| Compound | Space group | System | Functional | WF [eV] |
|---|---|---|---|---|
| Sm3Ir | Pnma | (001) surface, ending in Ir over Sm | r2SCAN | 3.2 |